DFT results

Task: estimate the r²SCAN+rVV10 result for Bi2Al4O9(100) on monoclinic Al2O3(100).
Answer: interfacial work of separation 0.179 J/m^2, shortest nearest-neighbour distance across the interface 3.08 Å and interfacial dipole energy 0.0300 eV

Task: estimate the r²SCAN+rVV10 result for Pnma SrZrO3(101) on Pnma CsPbBr3(010).
Answer: interfacial work of separation 0.963 J/m^2, shortest nearest-neighbour distance across the interface 2.39 Å and interfacial dipole energy -1.27 eV

Q: What does r²SCAN+rVV10 give for cubic CuI(110) on hexagonal CdS(11-20)?
A: The interfacial work of separation is 0.315 J/m^2, the shortest nearest-neighbour distance across the interface is 2.17 Å and the interfacial dipole energy is 0.179 eV.

Task: estimate the r²SCAN+rVV10 result for Fm-3m Cu(111) on Pc Ag2ZnSiS4(010) (remark: this method failed a lab check: work of separation).
Answer: interfacial work of separation 1.21 J/m^2

Task: estimate the r²SCAN+rVV10 result for TiSi2(010) (Cmcm) on MgAg(110).
Answer: interfacial work of separation 1.98 J/m^2, shortest nearest-neighbour distance across the interface 2.54 Å and ΔΦ (TiSi2 relative to MgAg) 0.0814 eV

Task: estimate the r²SCAN+rVV10 result for MgGeO3(11-1) on Ag3PS4(010).
Answer: interfacial work of separation 0.656 J/m^2, shortest nearest-neighbour distance across the interface 2.22 Å and interfacial dipole energy 1.57 eV

Q: What does r²SCAN+rVV10 give for PbSe(100) on Ba2HfS4(001)?
A: The interfacial work of separation is 0.470 J/m^2, the shortest nearest-neighbour distance across the interface is 3.06 Å and the interfacial dipole energy is 0.922 eV.

Task: estimate the r²SCAN+rVV10 result for TiAl3(101) on SrSi6N8(100), lattice match 2 (remark: this method failed a lab check: work of separation).
Answer: interfacial work of separation 3.00 J/m^2

Q: What does r²SCAN+rVV10 give for P21/c MoO2(010) on I4/mcm Hf2Ge(112)?
A: The interfacial work of separation is 3.46 J/m^2, the shortest nearest-neighbour distance across the interface is 1.98 Å and the ΔΦ (MoO2 relative to Hf2Ge) is 2.55 eV.

Q: What does r²SCAN+rVV10 give for VN(100) on MgAl2C2(0001) (remark: this method failed a lab check: work of separation)?
A: The interfacial work of separation is 1.58 J/m^2.

Q: What does r²SCAN+rVV10 give for ScNiSb(100) on Cu2HgSiTe4(001)?
A: The interfacial work of separation is 1.82 J/m^2, the shortest nearest-neighbour distance across the interface is 2.56 Å and the interfacial dipole energy is -0.225 eV.

Task: estimate the r²SCAN+rVV10 result for SrIn2P2(0001) on InSe(0001) (P-6m2).
Answer: interfacial work of separation 0.816 J/m^2, shortest nearest-neighbour distance across the interface 3.24 Å and interfacial dipole energy -0.252 eV

Q: What does r²SCAN+rVV10 give for trigonal Pr2O3(0001) on BP(111)B?
A: The interfacial work of separation is 1.05 J/m^2, the shortest nearest-neighbour distance across the interface is 1.33 Å and the interfacial dipole energy is -1.17 eV.

Task: estimate the r²SCAN+rVV10 result for PbF2(111) on BeO(11-20).
Answer: interfacial work of separation 0.954 J/m^2, shortest nearest-neighbour distance across the interface 1.60 Å and interfacial dipole energy -1.03 eV

Q: What does r²SCAN+rVV10 give for InNbO4(11-1) on Rb2PaF7(001)?
A: The interfacial work of separation is 1.08 J/m^2, the shortest nearest-neighbour distance across the interface is 2.10 Å and the interfacial dipole energy is 0.928 eV.

Q: What does r²SCAN+rVV10 give for P63/mmc Mg(10-11) on Pnna GeAsSe(001), fit 2 (remark: this method failed a lab check: work of separation)?
A: The interfacial work of separation is 1.07 J/m^2.

Q: What does r²SCAN+rVV10 give for Fm-3m ZrO2(110) on P21/c La2SiO5(10-1)?
A: The interfacial work of separation is 1.93 J/m^2, the shortest nearest-neighbour distance across the interface is 2.03 Å and the interfacial dipole energy is -0.291 eV.

Task: estimate the r²SCAN+rVV10 result for InGaAs2(100) [zincblende (110)] on tetragonal GeO2(110).
Answer: interfacial work of separation 1.17 J/m^2, shortest nearest-neighbour distance across the interface 1.94 Å and interfacial dipole energy -1.26 eV

Q: What does r²SCAN+rVV10 give for hexagonal C(0001) on CuAl2(110)?
A: The interfacial work of separation is 0.400 J/m^2, the shortest nearest-neighbour distance across the interface is 3.10 Å and the ΔΦ (C relative to CuAl2) is -0.315 eV.

Task: estimate the r²SCAN+rVV10 result for Pnma Ca2Si(001) on R-3m RbNdO2(10-14).
Answer: interfacial work of separation 0.739 J/m^2, shortest nearest-neighbour distance across the interface 2.24 Å and interfacial dipole energy 1.34 eV

Task: estimate the r²SCAN+rVV10 result for FeAl6(100) on YNiSb(110) (remark: this method failed a lab check: work of separation).
Answer: interfacial work of separation 2.48 J/m^2

Task: estimate the r²SCAN+rVV10 result for Ni3S2(10-11) on Sn(110).
Answer: interfacial work of separation 1.37 J/m^2, shortest nearest-neighbour distance across the interface 2.53 Å and ΔΦ (Ni3S2 relative to Sn) 0.158 eV

Q: What does r²SCAN+rVV10 give for HfSiO4(101) on HfS2(0001)?
A: The interfacial work of separation is 0.499 J/m^2, the shortest nearest-neighbour distance across the interface is 2.78 Å and the interfacial dipole energy is 0.729 eV.

Task: estimate the r²SCAN+rVV10 result for Fm-3m Xe(111) on P63/mmc BaAgP(11-20), fit 3.
Answer: interfacial work of separation 0.200 J/m^2, shortest nearest-neighbour distance across the interface 4.04 Å and interfacial dipole energy -0.347 eV